Calculated properties

Crystal & Symmetry & System & Method & Remark & Result \\
\hline
intermetallic NbAl$_3$ & I4/mmm, #139 & D022, uniaxial [100] tension under a fixed hydrostatic pressure of 8 GPa, all other stress components relaxed, stress and strain taken as increments from the hydrostatic state & r2SCAN & - & enthalpy per atom at 1% tensile strain relative to zero strain 1.2 meV per atom; enthalpy per atom at 2.5% tensile strain relative to zero strain 7.2 meV per atom; enthalpy per atom at 5% tensile strain relative to zero strain 28.2 meV per atom; enthalpy per atom at 7.5% tensile strain relative to zero strain 61.9 meV per atom; enthalpy per atom at 10% tensile strain relative to zero strain 106.8 meV per atom; enthalpy per atom at 12.5% tensile strain relative to zero strain 160.9 meV per atom \\
RuSi & Pm-3m & under a constant hydrostatic pressure of 8 GPa, in tension along [111], other stresses relaxed, stress and strain counted from the hydrostatic state & r2SCAN & - & enthalpy per atom at 1% tensile strain relative to zero strain 0.9 meV per atom; enthalpy per atom at 2.5% tensile strain relative to zero strain 5.7 meV per atom; enthalpy per atom at 5% tensile strain relative to zero strain 22.3 meV per atom; enthalpy per atom at 7.5% tensile strain relative to zero strain 47.8 meV per atom \\
AlAs & F-43m & under a constant hydrostatic pressure of 4 GPa, in tension along [111], other stresses relaxed, stress and strain counted from the hydrostatic state & r2SCAN & - & enthalpy per atom at 15% tensile strain relative to zero strain 201.4 meV per atom; enthalpy per atom at 17.5% tensile strain relative to zero strain 263.0 meV per atom; enthalpy per atom at 20% tensile strain relative to zero strain 327.1 meV per atom; enthalpy per atom at 22.5% tensile strain relative to zero strain 390.7 meV per atom \\
BAs & F-43m & under a constant hydrostatic pressure of 8 GPa, in tension along [111], other stresses relaxed, stress and strain counted from the hydrostatic state & r2SCAN & - & enthalpy per atom at 15% tensile strain relative to zero strain 268.8 meV per atom; enthalpy per atom at 17.5% tensile strain relative to zero strain 342.7 meV per atom; enthalpy per atom at 18.8% tensile strain relative to zero strain 379.3 meV per atom; enthalpy per atom at 20% tensile strain relative to zero strain 414.7 meV per atom \\
CoSi2 & Fm-3m & fluorite-type structure, under a constant hydrostatic tension of 2 GPa, in shear on (001) along [110], other stresses relaxed, stress and strain counted from the hydrostatic state & r2SCAN & the structure may change to another form before the highest stress; past the first instability in r2SCAN & ΔH$_{strain}$ at 14.9% shear strain 74.4 meV per atom; ΔH$_{strain}$ at 15.8% shear strain 81.3 meV per atom; ΔH$_{strain}$ at 17.5% shear strain 96.9 meV per atom; ΔH$_{strain}$ at 21% shear strain 136.4 meV per atom; ΔH$_{strain}$ at 24.5% shear strain 186.5 meV per atom; ΔH$_{strain}$ at 28% shear strain 246.3 meV per atom \\